DFT results

When Pt_Si in 4H-silicon carbide (P63mc) (4H polytype, hexagonal (h) Si site, charge +2, no free-carrier scattering, averaged over directions) is calculated with PBEsol (partly with r²SCAN force constants) + T-matrix and Boltzmann transport (remark: the same calculation in r2SCAN missed its lab check on dopants that give free carriers; the defect's scattering is probably a little low; from a small supercell, whose images affect the defect strongly), the lattice heat conductivity for 1 × 10¹⁷ defects per cubic centimetre at room temperature is 420 W m⁻¹ K⁻¹, the lattice component of the thermal conductivity at room temperature with 1 × 10¹⁸ defects per cm³ is 388 W m⁻¹ K⁻¹, the lattice thermal conductivity at room temperature for a defect concentration of 1 × 10¹⁹ cm⁻³ is 288 W m⁻¹ K⁻¹ and the lattice contribution to the thermal conductivity at room temperature with 1 × 10²⁰ defects per cm³ is 128 W m⁻¹ K⁻¹.